TM gives W₂O₃IBr₃ (Cm) (remark: doubtful: it includes the strain energy of another functional's geometry) a ΔH_mix relative to W₂O₃I₄ (C2/m) and W₂O₃Br₄ (C2/m) of -12.26 meV/atom.